- C interstitial near SiO2 on polar-face 4H-SiC, 0.5 Å into the 4H-SiC from interface 1, the Si face, (0001), of 4H-SiC against SiO2, bonded to 2 C + 1 Si at charge +2, bonded to 1 C + 3 Si at charge -2: TASK (remark: one site in one model; shallow levels aren't counted; a lower state of another sort isn't counted) thermodynamically stable charge state with E_F at the 4H-SiC valence band maximum 2 e, most stable charge state when E_F lies at the CBM of 4H-SiC -1 e
- slab model of the orthorhombic Pca21 HfO2 (011) surface (free-standing, 8 cation layers), polarized along c, with Cl⁻ and H⁺ adsorbed on the positive and negative surfaces respectively, each at a coverage of 1 per 37 Å²: HSE06 on r2SCAN+rVV10 geometries (remark: not checked against measurements) surface energy (mean of both faces, relative to the crystal and free HCl at 0 K) 1.04 J/m2, energy with respect to the bulk monoclinic (P21/c) phase and isolated HCl at 0 K 374.4 meV per cation, relative energy of the parent bulk polymorph, referenced to bulk monoclinic P21/c 72.4 meV per cation
- P substituting for Co at the coincidence interface of Si-terminated CoSi2(111) with Si-terminated 3C-SiC(111), solute coverage 1 atom per 1.10 nm², 9:13 coincidence cell, 13.9° rotation, SiC strained 1.5% and 1.5%: r2SCAN (remark: this method missed its lab check; an idealized interface, with no sites tried inside the SiC) ΔW_sep per solute atom (Rice-Wang), solute on the CoSi2 fracture surface, negative for embrittlement -1.48 eV, solute effect on work of separation, ΔW_sep per unit area, solute on the CoSi2 cleavage surface -0.22 J/m2
- thermal ALD of CuAl2 on Al-terminated θ-CuAl2(001) from Cu(hfac)(vtms), then Al(CH3)3, then H2, doses: 10 Pa for 2 s then 100 Pa for 10 s then 100 Pa for 10 s, with 5 s purges, hfac: hexafluoroacetylacetonate, vtms: vinyltrimethylsilane, SiC5H12: a mean-field microkinetic model on optB88-vdW//rev-vdW-DF2 (worse than guessing on published processes) (remark: this model missed its lab check; the model has no sink for the precursor's carbon, so any that stays limits growth; saturation is unsure, as dense layers rebuild the surface; no growth of CuAl2, with solid C favoured; that may be false, as this functional puts deposition too far uphill; not yet steady) net Al atom uptake per ALD cycle at 300 °C 0.0060 atoms/nm², net Cu atom uptake per ALD cycle at 300 °C 0.00 atoms/nm²